First-principles data

Q: What does DD-r2SCAN give for Cr on Si's site in 3C-SiC [F-43m] (net spin 1 μB at charge +1 and 2 μB at charge 0) (remark: such values missed their lab check)?
A: The classical (Franck-Condon) emission energy for radiative electron capture at charge +1 is 2.04 eV and the optical ionization energy (vertical) for hole detrapping from charge +1 is 0.56 eV.

Task: estimate the HSE result for S on O's site next to a vacancy of O in monoclinic HfO2 [P21/c] (on the O site with 3 Hf neighbours at a mean 2.08 Å and the O site with 3 Hf neighbours at a mean 2.08 Å, net spin 0 μB at charge +2 and 1 μB at charge +1, in a metastable form at charge +1) (remark: it has rearranged away from the named sites; the host also self-traps holes; such energies were too low in their lab check).
Answer: Eem for hole capture at q = +1 (vertical, if radiative) 3.17 eV and optical ionization energy (vertical) for hole detrapping from charge +2 5.32 eV

Task: estimate the HISS result for Te on Si's site next to Te on Si's site in diamond cubic Si [Fd-3m] (net spin 1 μB at charge +1 and 0 μB at charge 0) (remark: depends on the cell's size; such values missed their lab check).
Answer: classical (Franck-Condon) emission energy for radiative electron capture at charge +1 0.07 eV, vertical defect-to-conduction-band transition energy, initial charge 0 0.09 eV, Eem for hole capture at q = 0 (vertical, if radiative) 1.32 eV and optical ionization energy (vertical) for hole detrapping from charge +1 1.35 eV